{"compound": "1T-tantalum carbosulfide", "space_group": "P-3m1", "system": "sheet, 1 ML", "method": "r²SCAN+rVV10", "energy of cleavage [J/m²]": 0.38}
{"compound": "TiPt3TeSe7", "space_group": "Cm", "system": "sheet, 1 ML", "method": "r²SCAN+rVV10", "energy of cleavage [J/m²]": 0.32}
{"compound": "ordered Hf0.8Zr0.2Se2", "space_group": "C2/m", "system": "sheet, 1 ML", "method": "PET-OMAD-S+D3(BJ) (machine-learned potential)", "energy of cleavage [J/m²]": 0.72}
{"compound": "BiTeSe4", "space_group": "P-1", "system": "sheet, 1 ML", "method": "rVV10", "energy of cleavage [J/m²]": 0.48}
{"compound": "nickel phosphorus triselenide", "space_group": "R-3", "system": "sheet, 1 ML", "method": "rev-vdW-DF2", "remark": "not the ground state", "energy of cleavage [J/m²]": 0.33}
{"compound": "TiHf4SSe9", "space_group": "Cm", "system": "sheet, 2L", "method": "r²SCAN+rVV10", "remark": "doubtful: differences from other cells or methods may come from unequal k-meshes, smearings or other settings", "energy of cleavage [J/m²]": 0.34}
{"compound": "SbSeCl", "space_group": "P3m1", "system": "sheet, 4L", "method": "PET-MAD-S 1.6+D3(BJ) (machine-learned potential)", "energy of cleavage [J/m²]": 0.34}
{"compound": "ZrPtSSe3", "space_group": "Cm", "system": "sheet, 2 layers", "method": "rVV10", "energy of cleavage [J/m²]": 0.42}
{"compound": "At2Br", "space_group": "C2", "system": "sheet, 3 layers", "method": "DFT (LDA)", "energy of cleavage [J/m²]": 0.16}
{"compound": "TaMoSe4", "space_group": "Pmma", "system": "sheet, 4 layers", "method": "rVV10", "energy of cleavage [J/m²]": 0.49}
{"compound": "SnZrSe4", "space_group": "Imm2", "system": "sheet, 2L", "method": "rVV10", "energy of cleavage [J/m²]": 0.44}
{"compound": "WTaSe4", "space_group": "Pmma", "system": "sheet, 1 ML", "method": "rVV10", "energy of cleavage [J/m²]": 0.48}
{"compound": "W2SnS4Se2", "space_group": "Cm", "system": "sheet, 1 layer", "method": "r²SCAN+D3(BJ)", "energy of cleavage [J/m²]": 0.40}
{"compound": "PtSn2Se6", "space_group": "R-3", "system": "sheet, 1 ML", "method": "vdW-DF3-opt2", "energy of cleavage [J/m²]": 0.31}
{"compound": "PbZnTe2", "space_group": "R3m", "system": "sheet, 2 layers", "method": "rVV10", "energy of cleavage [J/m²]": 0.34}
{"compound": "Cr2Ta2O11", "space_group": "R-3m", "system": "sheet, 1 ML", "method": "rVV10", "energy of cleavage [J/m²]": 0.38}
{"compound": "Nb2Sn2PtS10", "space_group": "Cm", "system": "sheet, 1 ML", "method": "PET-MAD-S 1.6+D3(BJ) (machine-learned potential)", "energy of cleavage [J/m²]": 0.36}
{"compound": "InYSe3", "space_group": "R3m", "system": "sheet, 1 ML", "method": "rVV10", "energy of cleavage [J/m²]": 0.46}
{"compound": "hafnium tungstate", "space_group": "P-3m1", "system": "sheet, 2L", "method": "rVV10", "energy of cleavage [J/m²]": 0.57}
{"compound": "TlCdFBr2", "space_group": "P21/m", "system": "sheet, 1 layer", "method": "r²SCAN+rVV10", "energy of cleavage [J/m²]": 0.20}
{"compound": "Sn2VSe6", "space_group": "R-3", "system": "sheet, 2L", "method": "rev-vdW-DF2", "remark": "doubtful", "energy of cleavage [J/m²]": 0.25}
{"compound": "Pt3VS3Se5", "space_group": "Cm", "system": "sheet, 2L", "method": "rVV10", "energy of cleavage [J/m²]": 0.50}
{"compound": "ZrP2O6F2", "space_group": "P-3m1", "system": "sheet, 3L", "method": "rVV10", "energy of cleavage [J/m²]": 0.30}
{"compound": "platinum(IV) selenide", "space_group": "R-3m", "system": "sheet, 5L", "method": "r²SCAN+rVV10", "energy of cleavage [J/m²]": 0.38}